Q: What does ωB97X-D3(BJ) give for the post-reaction complex for the gas-phase ligand metathesis TiH$_{2}$F$_{2}$ + SiH$_{4}$ → TiH$_{3}$F + SiH$_{3}$F (spin-zero state)?
A: The Ti-F distance (bond that the reaction breaks) is 3.72 Å, the Ti-F Mayer bond order (bond that the reaction breaks) is 0.02, the Si-H distance (bond that the reaction breaks) is 1.75 Å, the Si-H Mayer bond order (bond that the reaction breaks) is 0.41, the Ti-H distance (bond that the reaction forms) is 1.75 Å and the Ti-H Mayer bond order (bond that the reaction forms) is 0.51.